Compound & Symmetry & Method & Result \\
\hline
Ag2Zn(SCN)4 & C2/c & r2SCAN & Ag 4d PDOS per atom integrated over occupied states 9.9; barycentre of the filled part of the Ag 4d band referenced to the valence band edge Ev -2.48 eV; Zn 3d PDOS per atom integrated over occupied states 9.9; barycentre of the filled part of the Zn 3d band referenced to the valence band edge Ev -5.47 eV; C 2p PDOS per atom integrated over occupied states 2.1; barycentre of the filled part of the C 2p band referenced to the valence band edge Ev -4.45 eV \\
CaNi2P2 & No. 129 & r2SCAN & bulk modulus K 126 GPa \\
MgAg5Sb & P4/mmm & r2SCAN & reflectance (λ = 450 nm) 67 %; reflectance (λ = 550 nm) 74 %; reflectance (λ = 633 nm) 79 %; reflectance (λ = 650 nm) 79 % \\
Ti3MoRu & No. 63 & r2SCAN & Bader partial charge averaged over Ti sites 1.06 e; Bader partial charge averaged over Mo sites -1.20 e; Bader partial charge averaged over Ru sites -1.99 e \\
V4NiPt5 & No. 123 & r2SCAN & elastic tensor component C11 464 GPa; elastic tensor component C12 52.6 GPa; elastic tensor component C13 154 GPa; elastic tensor component C33 381 GPa; elastic tensor component C44 149 GPa; elastic tensor component C66 66.3 GPa \\
CaIrAs & No. 109 & r2SCAN & reflectance (λ = 450 nm) 49 %; reflectance (λ = 550 nm) 50 %; reflectance (λ = 633 nm) 46 %; reflectance (λ = 650 nm) 47 % \\
W2CrIr9 & No. 123 & r2SCAN & Drude plasma energy ħΩ_p 4.92 eV; RMS Fermi velocity 5.21 ×10⁵ m/s; ρλ 11.7 ×10⁻¹⁶ Ω m²; lowest plasma frequency ωp 3.75 eV; largest principal value of ωp 5.41 eV; ρλ product along the best axis 9.57 ×10⁻¹⁶ Ω m² \\
V6MoCr & No. 65 & r2SCAN & Bader partial charge averaged over V sites 0.25 e; Bader partial charge averaged over Mo sites -1.05 e; Bader partial charge averaged over Cr sites -0.47 e \\
La2Pt3Ga4Sn & P-4m2 & r2SCAN & La 5d contribution to N(EF) in states per eV per La atom 0.80; La 4f contribution to N(EF) in states per eV per La atom 0.087; Pt 5d contribution to N(EF) in states per eV per Pt atom 0.24; Ga 4s contribution to N(EF) in states per eV per Ga atom 0.046; Ga 4p contribution to N(EF) in states per eV per Ga atom 0.41; Sn 5s contribution to N(EF) in states per eV per Sn atom 0.048 \\
C6H12CaO12Zn & No. 15 & r2SCAN+rVV10 & average Bader volume per Ca atom 11.5 Å³; average Bader volume per Zn atom 8.7 Å³; average Bader volume per H atom 3.0 Å³; average Bader volume per C atom 6.3 Å³; average Bader volume per O atom 15.9 Å³ \\
Ni5ZnP & No. 123 & r2SCAN & rigidity modulus 84.3 GPa; Young's modulus 222 GPa; negative ratio of transverse to axial strain 0.31; crystallographic density Dx 8.23 g cm⁻³; modulus of hydrostatic compression 200 GPa; elastic anisotropy (universal index) 0.42 \\
Ti3Ir3Ge2Si & No. 189 & r2SCAN & reflectance (λ = 450 nm) 49 %; reflectance (λ = 550 nm) 51 %; reflectance (λ = 633 nm) 52 %; reflectance (λ = 650 nm) 52 % \\
Zr8Co2RhCu & C222 & r2SCAN & total magnetic moment per atom 0.0 μB per atom \\
KI4Br & No. 2 & r2SCAN+rVV10 & atomic volume 42 Å³/atom \\
Bi3TeSe6 & P21/m & r2SCAN+rVV10 & Drude plasma energy ħΩ_p 1.80 eV; RMS Fermi velocity 8.64 ×10⁵ m/s; ρλ 134 ×10⁻¹⁶ Ω m²; lowest plasma frequency ωp 0.16 eV; largest principal value of ωp 3.10 eV; ρλ product along the best axis 45.3 ×10⁻¹⁶ Ω m² \\
La4PCl5 & No. 12 & r2SCAN+rVV10 & reflectance (λ = 450 nm) 17 %; reflectance (λ = 550 nm) 19 %; reflectance (λ = 633 nm) 35 %; reflectance (λ = 650 nm) 38 % \\